Computed values

| crystal | case | theory | remark | harmonic frequency [cm-1] |
|---|---|---|---|---|
| OH-terminated amorphous SiO2 (4.1 OH nm⁻²) | band of the wag of CH2 bonded to C and Si (mixed with the rock of CH3 bonded to C; one mode per cell) at the reacting site before the step O-H* + O-Si(nPr)Cl2* → (O)2Si(nPr)Cl* + HCl (earlier: Si(nPr)Cl3 binds at O-H and loses Cl as HCl), A_cell = 1.5 nm² | rev-vdW-DF2 | such values missed their lab check in r2SCAN+rVV10; one small patch, and a learned potential made the glass | 1189 |